Calculations on a Si atom (bonded to 4 O at 1.61 to 1.63 Å; 1.9 Å into the amorphous SiO2 from the interface) in a stack of SiO$_{2}$/Si(001) stack (structure 4) with HSE06 (remark: one small model of the interface) yield an IAO-derived net atomic charge q(Si) in the ground state of 1.83 e.